DFT results

- CoCu6Al7 (P2/m): r²SCAN bulk modulus 144 GPa